{"compound": "Rb2CuAuI6", "space_group": "I4/mmm", "method": "PET-OMAD-S (machine-learned potential)", "remark": "without LO-TO splitting", "top zone-centre optical mode [cm^-1]": 258}
{"compound": "tetragonal MnMo7", "space_group": "P4/mmm, No. 123", "method": "DFT-PBEsol", "lattice parameter a [Å]": 4.381, "lattice parameter c [Å]": 6.174, "crystal density [g/cm^3]": 10.18, "average nearest-neighbor distance [Å]": 2.677, "shortest center-to-vertex distance in the Mn coordination polyhedron [Å]": 2.674, "distance from manganese to the furthest atom in its first coordination sphere [Å]": 2.674}
{"compound": "Ni5AuIn2", "space_group": "I4/mmm", "method": "DFT-r2SCAN", "remark": "doubtful", "spin polarization around the Fermi energy [%]": -59.99}
{"compound": "NbWB2", "space_group": "Amm2", "method": "DFT-r2SCAN", "DOS near E_F (about ±0.2 eV) [states/eV per atom]": 0.352}
{"compound": "monoclinic ZrTi3Ni4In2Sb2", "space_group": "C2, No. 5", "method": "DFT-r2SCAN", "theoretical band gap [eV]": 0.53}
{"compound": "Ba2Mg4Cu2ZnCd", "space_group": "P4mm", "method": "HSEsol", "mean atomic volume [Å³ per atom]": 25.5}
{"compound": "O2BrF", "space_group": "Cc", "method": "HSE06+BSE", "remark": "doubtful: the result may have an error that comes from the set-up or the analysis", "energy of the lowest optically active exciton [eV]": 3.068}
{"compound": "rhombohedral TiAg", "space_group": "R-3m, No. 166", "method": "DFT-PBEsol", "K_0 [GPa]": 123}